Crystal  Symmetry  Method  Magnitude of C_Q(O) [MHz]  Frequency of the uppermost O NQR line [MHz]
SrIr₂O₆  P3̄1m, no. 162  r²SCAN  4.10  1.13